Calculations on B substituting for Al in Zr5AlSn3 (P63/mcm) (1 in 4) with LDA (remark: doubtful: it includes the strain energy of another functional's geometry) yield a substitution energy of -0.29 eV.